DFT results

formula, case, theory, remark, result
"wurtzite CoO(0001) with 5.7 bridging OH per nm² (a model of cobalt's native oxide), carrying the product of O-H* + RuCpEt(CO)2 → O-RuEt(CO)2* + CpH", "reaction RuEt(CO)2* + H2 → RuH(CO)2* + C2H6, 1.40 nm² cell, gas at 10 Pa", transition-state theory on HSE06-D3(BJ)//r²SCAN+rVV10, not checked against measurements; a higher saddle may lie on the way, Arrhenius activation energy of the reaction from the adsorbed state (250 °C) 0.49 eV; log10 of the rate constant of the reaction from the adsorbed state in s⁻¹ (250 °C) 5.8; log10 of the reverse rate constant in s⁻¹ (250 °C) -1.7; log10 of the reaction probability per collision (250 °C) -6.8
a-Al2O3 with a surface OH coverage of 7.2 per nm², "reaction O-H* + ZnEt2 → O-ZnEt* + C2H6 (ZnEt2 = diethylzinc) at a full inhibitor layer of (dimethylamino)trimethylsilane (bound by SiMe3(NMe2) + H* → SiC3H9* + C2H7N; 2.7 per nm²), 10 Pa gas pressure, 1.11 nm² cell", transition-state theory on r²SCAN+rVV10, not checked against measurements; one patch of a glass that a learned potential made; the slab has a lower form; with estimated vibrations, Arrhenius activation energy of the reaction from the adsorbed state (250 °C) 0.58 eV; log10 of the prefactor of the reaction from the adsorbed state in s⁻¹ (250 °C) 12.1; log10 of the rate constant of the reaction from the adsorbed state in s⁻¹ (250 °C) 6.5; log10 of the reverse rate constant in s⁻¹ (250 °C) -2.6; log10 of the reaction probability per collision (250 °C) -4.4
pristine TiN(100), "reaction Hf(OtBu)4 → Hf(OtBu)3* + OtBu* (Hf(OtBu)4 = tetrakis(tert-butoxo)hafnium), 10 Pa gas pressure, 1.78 nm² cell", transition-state theory on r²SCAN+rVV10, this method missed its lab check on sticking probabilities; crowded by its periodic images, "Arrhenius activation energy of the reaction from the adsorbed state (250 °C) 1.92 eV; log10 of the prefactor of the reaction from the adsorbed state in s⁻¹ (250 °C) 14.5; log10 of the rate constant of the reaction from the adsorbed state in s⁻¹ (250 °C) -4.0; log10 of the reverse rate constant in s⁻¹ (250 °C) 4.2; log10 of the forward rate per site in s⁻¹, ignoring the reverse reaction (250 °C) -4.0"
a-HfO2 with a surface OH coverage of 6.7 per nm², "reaction O-H* + Hf(NMe2)4 → O-Hf(NMe2)3* + HNMe2 (Hf(NMe2)4 = tetrakis(dimethylamido)hafnium) at a full inhibitor layer of (dimethylamino)dimethyl(3,3,3-trifluoropropyl)silane (bound by SiMe2(C2H4CF3)(NMe2) + H* → SiC5H10F3* + C2H7N; 1.7 per nm²), 10 Pa gas pressure, 1.19 nm² cell", transition-state theory on HSE06-D3(BJ)//r²SCAN+rVV10, "not checked against measurements; a surface atom is drawn up, over an unknown barrier; from a constrained structure, not a true saddle; one patch of a glass that a learned potential made; the top may be a constrained point on the way into the layer; with estimated vibrations", Arrhenius activation energy of the reaction from the adsorbed state (250 °C) 1.16 eV; log10 of the rate constant of the reaction from the adsorbed state in s⁻¹ (250 °C) -1.9; log10 of the reverse rate constant in s⁻¹ (250 °C) 7.2; log10 of the reaction probability per collision (250 °C) -13.9
clean (110) facet of Mo, "reaction [C6H5N]H* + AlCl3 → [C6H5N]AlCl2* + HCl at a full inhibitor layer of aniline (bound by aniline → C6H6N* + ½ H2; 2.6 per nm²), 10 Pa gas pressure, 1.54 nm² cell", transition-state theory on r²SCAN+rVV10, "not checked against measurements; from a constrained structure, not a true saddle; the products lie above the transition state; with estimated vibrations", Arrhenius activation energy of the reaction from the adsorbed state (250 °C) 2.08 eV; log10 of the prefactor of the reaction from the adsorbed state in s⁻¹ (250 °C) 13.1; log10 of the rate constant of the reaction from the adsorbed state in s⁻¹ (250 °C) -7.0; log10 of the reaction probability per collision (250 °C) -8.1
bare W2N(001) with the tetragonal β-Mo2N structure, "reaction Ru(EtCp)2 → C14H17Ru* + H* (by C-H scission, on the surface's metal atoms; Ru(EtCp)2 = bis(ethylcyclopentadienyl)ruthenium) at a full inhibitor layer of (dimethylamino)trimethylsilane (bound by SiMe3(NMe2) → SiC5H14N* + ½ H2; 2.0 per nm²), 10 Pa gas pressure, 1.46 nm² cell", transition-state theory on r²SCAN+rVV10, not checked against measurements; its electronic state is in doubt; the slab has a lower form; the top may be a constrained point on the way into the layer; with estimated vibrations, Arrhenius activation energy of the reaction from the adsorbed state (250 °C) 1.18 eV; log10 of the prefactor of the reaction from the adsorbed state in s⁻¹ (250 °C) 11.8; log10 of the rate constant of the reaction from the adsorbed state in s⁻¹ (250 °C) 0.4; log10 of the reverse rate constant in s⁻¹ (250 °C) 7.9; log10 of the reaction probability per collision (250 °C) -8.7
bare c-TaN(100) (distorted), "reaction Ru(C6H6)(chd) → C12H13Ru* + H* (by C-H scission, on the surface's metal atoms; Ru(C6H6)(chd) = (benzene)(1,3-cyclohexadiene)ruthenium), 10 Pa gas pressure, 1.54 nm² cell", transition-state theory on optB88-vdW//r²SCAN+rVV10, r2SCAN+rVV10 missed its lab check on sticking probabilities; a higher saddle may lie on the way; a lower path may exist; a structure isn't fully relaxed; crowded by its periodic images; its electronic state is in doubt; the adsorbed molecule has a nearly broken bond; the ideal slab's distortion is peculiar to this cell, Arrhenius activation energy of the reaction from the adsorbed state (250 °C) 1.42 eV; log10 of the rate constant of the reaction from the adsorbed state in s⁻¹ (250 °C) 1.4
OH-terminated wurtzite ZnO(0001) with a bridging hydroxyl density of 5.6 nm⁻², "reaction [C6H6N]* + Ru(EtCp)2 → EtCp* + [C6H6N]Ru(EtCp) (Ru(EtCp)2 = bis(ethylcyclopentadienyl)ruthenium) at a full inhibitor layer of aniline (bound by aniline + OH* → C6H6N* + H2O; 4.9 per nm²), 10 Pa gas pressure, 1.44 nm² cell", transition-state theory on HSE06-D3(BJ)//r²SCAN+rVV10, "not checked against measurements; a surface atom is drawn up, over an unknown barrier; from a constrained structure, not a true saddle; the polar slab has an unscreened field; with estimated vibrations", Arrhenius activation energy of the reaction from the adsorbed state (250 °C) 6.17 eV; log10 of the rate constant of the reaction from the adsorbed state in s⁻¹ (250 °C) -45.8; log10 of the reaction probability per collision (250 °C) -57.4
"Cu2O(100) with 5.6 bridging OH per nm² (a model of copper's native oxide), carrying the product of O-H* + CoCp2 → O-Co(C5H5)* + CpH", "reaction Co(C5H5)* + H2 → CoH(C5H5)* + H* (with that H on an atom that held the fragment), 1.43 nm² cell, gas at 10 Pa", transition-state theory on r²SCAN+rVV10, not checked against measurements; a bond of the adsorbed molecule is much longer than in the gas; a spin crossing wasn't calculated; the precursor's own reaction is doubtful, "Arrhenius activation energy of the reaction from the adsorbed state (250 °C) 0.73 eV; log10 of the prefactor of the reaction from the adsorbed state in s⁻¹ (250 °C) 13.0; log10 of the rate constant of the reaction from the adsorbed state in s⁻¹ (250 °C) 6.0; log10 of the forward rate per site in s⁻¹, ignoring the reverse reaction (250 °C) -5.3"
β-Si3N4(0001) terminated with 6.0 Cl/nm² and 6.0 NH/nm², "reaction Cl* + Hf(NMe2)4 → NMe2* + HfCl(NMe2)3 (Hf(NMe2)4 = tetrakis(dimethylamido)hafnium), 10 Pa gas pressure, 1.50 nm² cell", transition-state theory on r²SCAN+rVV10, this method missed its lab check on sticking probabilities, Arrhenius activation energy of the reaction from the adsorbed state (250 °C) 2.04 eV; log10 of the prefactor of the reaction from the adsorbed state in s⁻¹ (250 °C) 8.6; log10 of the rate constant of the reaction from the adsorbed state in s⁻¹ (250 °C) -11.0; log10 of the reverse rate constant in s⁻¹ (250 °C) -17.9; log10 of the reaction probability per collision (250 °C) -25.3
bare Cu(111), "reaction Ta(NtBu)(NMe2)3 → C10H26N4Ta* + H* (by C-H scission; Ta(NtBu)(NMe2)3 = (tert-butylimido)tris(dimethylamido)tantalum) at a full inhibitor layer of aniline (bound by aniline → C6H6N* + ½ H2; 5.4 per nm²), less one molecule per cell,, 1.48 nm² cell, gas at 10 Pa", transition-state theory on rev-vdW-DF2//r²SCAN+rVV10, not checked against measurements; with estimated vibrations, Arrhenius activation energy of the reaction from the adsorbed state (250 °C) 1.91 eV; log10 of the rate constant of the reaction from the adsorbed state in s⁻¹ (250 °C) -7.3; log10 of the reaction probability per collision (250 °C) -22.2
bare W(110), "reaction Hf(NMe2)4 → C8H23HfN4* + H* (by C-H scission; Hf(NMe2)4 = tetrakis(dimethylamido)hafnium) at a full inhibitor layer of dichlorodimethylsilane (bound by SiMe2Cl2 → SiC2H6* + 2 Cl*; 2.0 per nm²), 1.48 nm² cell, gas at 10 Pa", transition-state theory on rev-vdW-DF2//r²SCAN+rVV10, "not checked against measurements; the inhibitors move aside, over an unknown barrier; with estimated vibrations", Arrhenius activation energy of the reaction from the adsorbed state (250 °C) 0.35 eV; log10 of the rate constant of the reaction from the adsorbed state in s⁻¹ (250 °C) 5.2; log10 of the reverse rate constant in s⁻¹ (250 °C) 7.2; log10 of the reaction probability per collision (250 °C) -8.8
clean (0001) facet of Ru, "reaction [C4H10O3P]H* + HfCl4 → [C4H10O3P]HfCl3* + HCl at a full inhibitor layer of butylphosphonic acid (bound by BuPO3H2 → PC4H10O3* + ½ H2; 5.7 per nm²), less one molecule per cell,, 10 Pa gas pressure, 1.57 nm² cell", transition-state theory on r²SCAN+rVV10, "not checked against measurements; a higher saddle may lie on the way; from a constrained structure, not a true saddle; the reference layer relaxed to a lower form; the top may be a constrained point on the way into the layer; with estimated vibrations", Arrhenius activation energy of the reaction from the adsorbed state (250 °C) 0.73 eV; log10 of the prefactor of the reaction from the adsorbed state in s⁻¹ (250 °C) 12.4; log10 of the rate constant of the reaction from the adsorbed state in s⁻¹ (250 °C) 5.3; log10 of the reverse rate constant in s⁻¹ (250 °C) -9.3; log10 of the reaction probability per collision (250 °C) -9.0
amorphous WO3 with 4.1 OH per nm² (a model of tungsten's native oxide), "reaction Ru(tmm)(CO)3 → Ru(tmm)(CO)2* + CO (Ru(tmm)(CO)3 = tricarbonyl(trimethylenemethane)ruthenium) at a full inhibitor layer of 3-hexyne (bound by hexyne + H* → C6H11*; 2.7 per nm²), less one molecule per cell,, 1.46 nm² cell, gas at 10 Pa", transition-state theory on r²SCAN+rVV10, "not checked against measurements; from a constrained structure, not a true saddle; one patch of a glass that a learned potential made; with estimated vibrations", Arrhenius activation energy of the reaction from the adsorbed state (250 °C) 1.93 eV; log10 of the prefactor of the reaction from the adsorbed state in s⁻¹ (250 °C) 13.0; log10 of the rate constant of the reaction from the adsorbed state in s⁻¹ (250 °C) -5.6; log10 of the reverse rate constant in s⁻¹ (250 °C) 7.8; log10 of the reaction probability per collision (250 °C) -17.3
amorphous SiO2 with 4.1 OH per nm², "reaction [C8H17O3P]H* + HfCl4 → [C8H17O3P]HfCl3* + HCl at a full inhibitor layer of octylphosphonic acid (bound by OctPO3H2 + OH* → PC8H18O3* + H2O; 4.1 per nm²), less one molecule per cell,, 1.45 nm² cell, gas at 10 Pa", transition-state theory on ωB97M-V//r²SCAN+rVV10, "not checked against measurements; a higher saddle may lie on the way; from a constrained structure, not a true saddle; one patch of a glass that a learned potential made; the products lie above the transition state; the reference layer relaxed to a lower form; the slab has a lower form; with estimated vibrations", Arrhenius activation energy of the reaction from the adsorbed state (250 °C) 0.14 eV; log10 of the rate constant of the reaction from the adsorbed state in s⁻¹ (250 °C) 11.0; log10 of the reaction probability per collision (250 °C) -0.3
"4H-SiC(0001), with one H on each top Si atom", "reaction Si-H* + Hf(OtBu)4 → Si-Hf(OtBu)3* + tBuOH (Hf(OtBu)4 = tetrakis(tert-butoxo)hafnium), 1.56 nm² cell, gas at 10 Pa", transition-state theory on optB88-vdW//r²SCAN+rVV10, "r2SCAN+rVV10 missed its lab check on sticking probabilities; from a constrained structure, not a true saddle; on the hexagonally stacked one of this polytype's two terraces; with estimated vibrations", Arrhenius activation energy of the reaction from the adsorbed state (250 °C) 2.16 eV; log10 of the rate constant of the reaction from the adsorbed state in s⁻¹ (250 °C) -12.0; log10 of the reaction probability per collision (250 °C) -22.5
"CoSi2(111) (bare, Si-Co-Si termination)", "reaction [C4H9S]* + MoCl5 → Cl* + [C4H9S]MoCl4 at a full inhibitor layer of butanethiol (bound by BuSH → C4H9S* + H*; 3.6 per nm²), 10 Pa gas pressure, 1.10 nm² cell", transition-state theory on r²SCAN+rVV10, "not checked against measurements; each molecule is taken to wait as the bound ion; the adsorbed precursor is ionized, so this holds only at about one per cell; with estimated vibrations", Arrhenius activation energy of the reaction from the adsorbed state (400 °C) 1.76 eV; log10 of the prefactor of the reaction from the adsorbed state in s⁻¹ (400 °C) 11.2; log10 of the rate constant of the reaction from the adsorbed state in s⁻¹ (400 °C) -2.0
"AlN(0001), with NH2 on three in four of the top Al atoms and NH3 on the rest, carrying the product of N-H* + RuCp2 → N-Ru(C5H5)* + CpH", "reaction Ru(C5H5)* + H2 → RuH* + CpH, 10 Pa gas pressure, 1.00 nm² cell", transition-state theory on optB88-vdW//r²SCAN+rVV10, "not checked against measurements; a structure isn't fully relaxed; an approximate top, which may be no true saddle; the polar slab has an unscreened field; the reference surface relaxed to a lower form; the saddle covers only part of the step", "Arrhenius activation energy of the reaction from the adsorbed state (250 °C) 1.67 eV; log10 of the rate constant of the reaction from the adsorbed state in s⁻¹ (250 °C) -5.4; log10 of the reverse rate constant in s⁻¹ (250 °C) 8.8; log10 of the forward rate per site in s⁻¹, ignoring the reverse reaction (250 °C) -12.7"
amorphous MoO3 with 4.1 OH per nm² (a model of molybdenum's native oxide), "reaction [C2H5O]* + MoO2Cl2 → Cl* + [C2H5O]MoO2Cl at a full inhibitor layer of ethanol (bound by EtOH + OH* → C2H5O* + H2O; 3.4 per nm²), 1.46 nm² cell, gas at 10 Pa", transition-state theory on HSE06-D3(BJ)//r²SCAN+rVV10, "not checked against measurements; a structure isn't fully relaxed; from a constrained structure, not a true saddle; one patch of a glass that a learned potential made; with estimated vibrations", Arrhenius activation energy of the reaction from the adsorbed state (400 °C) 0.37 eV; log10 of the rate constant of the reaction from the adsorbed state in s⁻¹ (400 °C) 10.4; log10 of the reverse rate constant in s⁻¹ (400 °C) 13.1; log10 of the reaction probability per collision (400 °C) -1.7
hydroxylated hexagonal La2O3(0001) slab with a surface OH concentration of 10.0 nm⁻², "reaction MoCl5 → MoCl4* + Cl*, 10 Pa gas pressure, 1.20 nm² cell", transition-state theory on ωB97M-V//r²SCAN+rVV10, "r2SCAN+rVV10 missed its lab check on sticking probabilities; a higher saddle may lie on the way; a lower path may exist; includes a rearrangement of the surface; other bonds change too; the slab has a lower form; the surface has many forms, and lower ones may exist", "Arrhenius activation energy of the reaction from the adsorbed state (250 °C) 0.29 eV; log10 of the rate constant of the reaction from the adsorbed state in s⁻¹ (250 °C) 10.5; log10 of the forward rate per site in s⁻¹, ignoring the reverse reaction (250 °C) 4.1"
"Ge(100)-(2×1), with one H on each dimer atom", "reaction Ge-H* + MoF6 → Ge-F* + MoHF5, 1.28 nm² cell, gas at 10 Pa", transition-state theory on r²SCAN+rVV10, this method missed its lab check on sticking probabilities; a higher saddle may lie on the way; an electron probably moves on adsorption; the path was followed in a higher electronic state, Arrhenius activation energy of the reaction from the adsorbed state (250 °C) 1.00 eV; log10 of the prefactor of the reaction from the adsorbed state in s⁻¹ (250 °C) 11.0; log10 of the rate constant of the reaction from the adsorbed state in s⁻¹ (250 °C) 1.4
"Si(100)-(2×1), with one H on each dimer atom, carrying the product of Mo(cht)(CO)3 → Mo(cht)(CO)2* + CO", "reaction Mo(cht)(CO)2* + H2 → MoH(CO)2(cht·H)* (and then MoC9H10O2 leaves to the gas), 10 Pa gas pressure, 1.18 nm² cell", transition-state theory on rev-vdW-DF2//r²SCAN+rVV10, not checked against measurements; with estimated vibrations, Arrhenius activation energy of the reaction from the adsorbed state (250 °C) 1.14 eV; log10 of the rate constant of the reaction from the adsorbed state in s⁻¹ (250 °C) -0.1; log10 of the reverse rate constant in s⁻¹ (250 °C) 9.3; log10 of the reaction probability per collision (250 °C) -12.5
"Si0.5Ge0.5(100), with OH on each dimer's Si and H on its Ge, on alternate sides of the row", "reaction O-H* + MoF6 → O-MoF5* + HF, 1.22 nm² cell, gas at 10 Pa", transition-state theory on rev-vdW-DF2//r²SCAN+rVV10, this method missed its lab check on sticking probabilities; an electron probably moves on adsorption; one random arrangement of the alloy, Arrhenius activation energy of the reaction from the adsorbed state (250 °C) 0.54 eV; log10 of the rate constant of the reaction from the adsorbed state in s⁻¹ (250 °C) 5.9
"hydroxylated monoclinic ZrO2(-111), with 4.5 bridging OH per nm²", "reaction O-H* + Ru(C6H6)(chd) → O-Ru(C6H6)(chd·H)* (Ru(C6H6)(chd) = (benzene)(1,3-cyclohexadiene)ruthenium), 1.33 nm² cell, gas at 10 Pa", transition-state theory on HSE06-D3(BJ)//r²SCAN+rVV10, r2SCAN+rVV10 missed its lab check on sticking probabilities; a lower path may exist; the saddle may be that of another motion; with estimated vibrations, "Arrhenius activation energy of the reaction from the adsorbed state (250 °C) 1.26 eV; log10 of the rate constant of the reaction from the adsorbed state in s⁻¹ (250 °C) -0.1; log10 of the reverse rate constant in s⁻¹ (250 °C) 10.9; log10 of the forward rate per site in s⁻¹, ignoring the reverse reaction (250 °C) -3.6"